Computed values

rhombohedral Sn4AuNi2 in R-3m, no. 166; r2SCAN (remark: not checked against measurements); combined area of the spin-up and spin-down Fermi surfaces 23.6 Å⁻²; average carrier speed at the Fermi level 8.94 ×10⁵ m/s; density of states at the Fermi level 0.361 states/(eV atom)
orthorhombic CoReB in Pnma, no. 62; r2SCAN (remark: not checked against measurements; the lattice has imaginary phonons at 295 K in one or more functionals); combined area of the spin-up and spin-down Fermi surfaces 22.6 Å⁻²; average carrier speed at the Fermi level 2.43 ×10⁵ m/s; density of states at the Fermi level 0.617 states/(eV atom)